DFT-PBE predicts that CoRuSn4 (space group P4/mmm) has a density of electronic states g(E) within roughly 0.2 eV on either side of the Fermi level of 0.722 states/eV per atom.

DFT-PBEsol gives ordered Mo0.5W0.5 (space group Pm-3m, cubic) (in the unit cell of NbW) (remark: doubtful) a Fermi-surface average of vF of 5.329 10⁵ m/s.

DFT-r2SCAN predicts that B2 Co1 Fe1 (space group Pmn2_1, orthorhombic) has a net magnetic moment μ of 0.32 μB/atom.

SevenNet-l3i5 (machine-learned potential) predicts that O7 Sc2 Si1 Sn1 (space group Cm, monoclinic) has a bulk modulus B0 of 118 GPa.

DFT-PBEsol predicts that a two-dimensional crystal of silicon phosphide (biaxial strain ε∥ = +2%) has a VBM depth below vacuum of 5.79 eV.

PBE0@PBE predicts that Ge3 N4 O2 Si1 (space group P1, triclinic) (-1.6% [010] uniaxial strain) has a calculated minimum direct band gap of 5.446 eV.

DFT-PBE gives Ag1 Cu2 La2 (space group P4/mbm, tetragonal) a cell volume per atom of 23.7 Å^3/atom.

DFT-r2SCAN predicts that GeSi3O8 (space group P3) (-1% biaxial strain in the (0001) plane) has a direction-averaged hole mass mh (harmonic mean) of 1.910 m_0, a strain energy Es of 1.016 meV per atom and a mean in-plane normal stress in the tension-positive convention of -0.672 GPa.